rev-vdW-DF2 gives H at a subsurface interstitial site of the Co/Si-terminated CoSi2(110) surface (H adlayer at 9.9 at./nm² (8 at./cell), most weakly held atom buried at its energetically preferred site no more than 2.15 Å down, rest of the layer still on the surface) (remark: this method missed its lab check on pure metals; reference state: metastable, as a structure with another adatom moved lies lower) an energy relative to H on the surface of 1.19 eV.